Zr4ZnO2 [P21/m], neutral Zr-on-Zn antisite, 28-atom cell | PBEsol | electronic DOS in a window of about ±0.4 eV centered on the Fermi energy 0.513 states/eV per atom
cubic MoCr<sub>2</sub> [Fd-3m, No. 227], Co replacing Cr, 1 out of 16 | PBEsol | electronic DOS in a window of about ±0.4 eV centered on the Fermi energy 1.338 states/eV per atom
TiNb2Al9 [Fmmm], Zn substituting for Al (site 4 of 4), 1 in 27 | r2SCAN | electronic DOS in a window of about ±0.4 eV centered on the Fermi energy 0.297 states/eV per atom
tetragonal MgAgSb [I-4c2, No. 120] | HISS | electronic DOS in a window of about ±0.4 eV centered on the Fermi energy 0.026 states/eV per atom
Hf4RhCu [P4/mmm] | HSE06 | electronic DOS in a window of about ±0.4 eV centered on the Fermi energy 0.482 states/eV per atom
rhombohedral PdCuF<sub>6</sub> [R-3, No. 148], Au replacing Cu, 1 out of 4 | r2SCAN (remark: doubtful) | electronic DOS in a window of about ±0.4 eV centered on the Fermi energy 0.256 states/eV per atom | electron spin polarization in an energy window around E<sub>F</sub> -99.26 % | net μ<sub>spin</sub> per cell 4 μ_B
Hf2SnSe6 [C2/m] | rVV10 | electronic DOS in a window of about ±0.4 eV centered on the Fermi energy 0.198 states/eV per atom
orthorhombic Sc<sub>2</sub>IrPd<sub>3</sub>Si<sub>4</sub> [C222, No. 21], Ni replacing Pd (4-fold site), 1 out of 9 | PBEsol | electronic DOS in a window of about ±0.4 eV centered on the Fermi energy 0.445 states/eV per atom
hexagonal Hf<sub>6</sub>RuAl<sub>2</sub> [P-62m, No. 189], neutral Ru-on-Al antisite, 27-atom simulation cell | LDA | electronic DOS in a window of about ±0.4 eV centered on the Fermi energy 1.001 states/eV per atom
triclinic Ti<sub>5</sub>Cu<sub>2</sub>Al<sub>3</sub> [P-1, No. 2], neutral Ti-on-Al antisite (next to 3 Al, 1 Cu and 8 Ti), 30-atom simulation cell | PBEsol | electronic DOS in a window of about ±0.4 eV centered on the Fermi energy 0.982 states/eV per atom
Pt2AgGa [P4/mmm], neutral Ag-on-Ga antisite, 32-atom cell | PBEsol | electronic DOS in a window of about ±0.4 eV centered on the Fermi energy 0.268 states/eV per atom
tetragonal Mg<sub>2</sub>Sc<sub>2</sub>Ag<sub>3</sub>Zn [P-4m2, No. 115], neutral Ag-on-Sc antisite, 32-atom simulation cell | HSE06 | electronic DOS in a window of about ±0.4 eV centered on the Fermi energy 0.433 states/eV per atom
Mg2ScAu4Al [R-3m], neutral Au-on-Al antisite, 32-atom cell | HSE06 | electronic DOS in a window of about ±0.4 eV centered on the Fermi energy 0.337 states/eV per atom
cubic V<sub>6</sub>MoAl [Pm-3, No. 200], neutral Mo vacancy, 32-atom simulation cell | PBEsol | electronic DOS in a window of about ±0.4 eV centered on the Fermi energy 1.184 states/eV per atom
monoclinic Fe<sub>2</sub>Hf<sub>3</sub>Si<sub>4</sub> [C2/m, No. 12], neutral Fe-on-Si antisite (next to 1 Fe and 2 Si), 36-atom simulation cell | HSE06 (remark: doubtful: the cells may be in different spin or electronic states, so their differences needn't come from the stated change) | electronic DOS in a window of about ±0.4 eV centered on the Fermi energy 0.333 states/eV per atom | net μ<sub>spin</sub> per cell 15.58 μ_B
orthorhombic FeNiB [Pnma, No. 62] | r2SCAN | electronic DOS in a window of about ±0.4 eV centered on the Fermi energy 0.426 states/eV per atom | electron spin polarization in an energy window around E<sub>F</sub> -49.11 % | highest spin magnetic moment among all atomic sites 2.606 μ_B
tetragonal MgNi<sub>3</sub> [P-4m2, No. 115] | SCAN | electronic DOS in a window of about ±0.4 eV centered on the Fermi energy 1.088 states/eV per atom
tetragonal LaRuRhAs<sub>2</sub> [I-4m2, No. 119], neutral La vacancy, 25-atom simulation cell | r2SCAN | electronic DOS in a window of about ±0.4 eV centered on the Fermi energy 0.483 states/eV per atom
rhombohedral TaS<sub>2</sub> [R-3m, No. 166], Na replacing Ta, 1 out of 8 | HISS | electronic DOS in a window of about ±0.4 eV centered on the Fermi energy 0.264 states/eV per atom
orthorhombic SnSi<sub>5</sub> [Cmc2<sub>1</sub>, No. 36] | WC | electronic DOS in a window of about ±0.4 eV centered on the Fermi energy 0.070 states/eV per atom
cubic Ni<sub>3</sub>In<sub>7</sub> [Im-3m, No. 229] | vdW-DF2 | electronic DOS in a window of about ±0.4 eV centered on the Fermi energy 0.299 states/eV per atom
monoclinic HfTaSe<sub>2</sub>Te<sub>2</sub> [C2/m, No. 12] | rVV10 | electronic DOS in a window of about ±0.4 eV centered on the Fermi energy 0.494 states/eV per atom
SmBi2O4Cl [P4/mmm], Br substituting for Cl, 1 in 4 | HSE06 (remark: doubtful: the run may have ended in a false, metastable or unconverged electronic or spin state) | electronic DOS in a window of about ±0.4 eV centered on the Fermi energy 0.269 states/eV per atom | electron spin polarization in an energy window around E<sub>F</sub> 99.99 %
cubic perovskite BaMoO3 [Pm-3m], Ce substituting for Ba, 25% Ce | rMS-RPBEl | electronic DOS in a window of about ±0.4 eV centered on the Fermi energy 0.651 states/eV per atom | electron spin polarization in an energy window around E<sub>F</sub> 26.17 % | highest spin magnetic moment among all atomic sites 1.026 μ_B
cubic Y<sub>6</sub>In<sub>2</sub>NO [Fm-3m, No. 225] | LDA | electronic DOS in a window of about ±0.4 eV centered on the Fermi energy 0.487 states/eV per atom
monoclinic Hf<sub>4</sub>SSe<sub>3</sub>Te<sub>4</sub> [Pm, No. 6] | SCAN+rVV10 | electronic DOS in a window of about ±0.4 eV centered on the Fermi energy 0.140 states/eV per atom
tetragonal Hf<sub>4</sub>PdGa [P4/mcc, No. 124] | TASK | electronic DOS in a window of about ±0.4 eV centered on the Fermi energy 0.857 states/eV per atom
MgYSc2O [P4/mmm], neutral O vacancy, 30-atom cell | HISS | electronic DOS in a window of about ±0.4 eV centered on the Fermi energy 0.592 states/eV per atom
cubic ZrC, Na replacing Zr, 1 out of 16 | HSE06 | electronic DOS in a window of about ±0.4 eV centered on the Fermi energy 0.224 states/eV per atom
orthorhombic ScB<sub>2</sub>C [Pmma, No. 51], N replacing C, 1 out of 8 | OFR2 | electronic DOS in a window of about ±0.4 eV centered on the Fermi energy 0.244 states/eV per atom
rhombohedral MgTi<sub>4</sub>S<sub>8</sub> [R-3m, No. 166], N replacing S (3-fold site), 1 out of 32 | r2SCAN | electronic DOS in a window of about ±0.4 eV centered on the Fermi energy 0.429 states/eV per atom
tetragonal Ti<sub>2</sub>In<sub>5</sub> [P4/mbm, No. 127], Cd replacing In (site 2 of 2), 1 out of 20 | PBEsol | electronic DOS in a window of about ±0.4 eV centered on the Fermi energy 0.695 states/eV per atom